{"formula": "the reaction CH3CHCH2* → CH2CHCH2* + H* on Ni-terminated δ-Ni2Si(100) (axes b < a < c)", "xc": "harmonic transition-state theory on r2SCAN+rVV10//rev-vdW-DF2", "remark": "the same calculation in rev-vdW-DF2 missed its lab check on barriers", "log10 of the forward rate constant in s⁻¹ (200 °C)": 7.0, "log10 of the forward rate constant in s⁻¹ (300 °C)": 8.0, "log10 of the forward rate constant in s⁻¹ (400 °C)": 8.7, "log10 of the backward rate constant in s⁻¹ (300 °C, per site at unit coverages)": 9.0, "log10 of the reaction probability per collision from the gas (300 °C)": 0.0}
{"formula": "Si-I", "case": "Ga_Si–Ga_Si complex, lowest-energy configuration for each charge state", "xc": "r2SCAN meta-GGA", "relaxation volume (charge -1, Fermi level at the valence band top) [Å³]": 6.2, "relaxation volume (charge -1, Fermi level at the conduction band bottom) [Å³]": 9.0, "slope of the formation energy with tensile biaxial strain in the (001) plane (charge -1, Fermi level at the valence band top) [meV/%]": -47, "slope of the formation energy with tensile strain under uniaxial stress along [110] (charge -1, Fermi level at the valence band top, minimum over orientations) [meV/%]": -47, "slope of the formation energy with tensile strain under uniaxial stress along [110] (charge -1, Fermi level at the valence band top, maximum over orientations) [meV/%]": 3}
{"formula": "the reactant complex of the gas-phase ligand exchange TaF5 + AlH(CH3)2 → TaHF4 + Al(CH3)2F", "case": "singlet", "xc": "ωB97M-V//ωB97X-D3(BJ)", "remark": "not checked against measurements", "enthalpy at 298 K relative to the separated reactants [kJ/mol]": -106.8}
{"formula": "low-density amorphous InGaZnO4 (5.53 g/cm³)", "case": "H atom (of a hydroxyl; nearest O at 0.968 and 2.88 Å; its O has Zn at 2.03 Å (which has 4 O), Zn at 2.05 Å (4 O), In at 2.47 Å (6 O)) at interstitial H (charge +1; as a hydroxyl; nearest metals Zn at 2.5 Å, Zn at 2.5 Å, In at 2.8 Å, Zn at 3.4 Å and In at 3.5 Å)", "xc": "r2SCAN meta-GGA", "remark": "such values missed their lab check, which had only other elements; a learned potential made the glass", "quadrupole coupling C_Q of ²H [MHz]": 0.303, "field-gradient asymmetry η": 0.02}